Ta4Mo3 in P6/mmm; GGA-PBEsol; Debye characteristic temperature from elastic data 274.6 K
tetragonal Mn2ScSi2 in I4/mmm; HISS; calculated Eg 0.00 eV